Compound & Space group & Case & Theory & Largest long-lived d-shell local moment in the paramagnetic state [Bohr magnetons] & Largest instantaneous d-shell magnetic moment [Bohr magnetons] & Quasi-particle mass in units of the bare band mass \\
\hline
Ta6FeAlGa & P-6 & - & PBEsol+DMFT & 0.124 & 1.726 & 1.049 \\
LaRuFeP2 & I-4m2 & (100) surface, 3.9 Å film & PBEsol+DMFT & 1.735 & 2.219 & 3.346 \\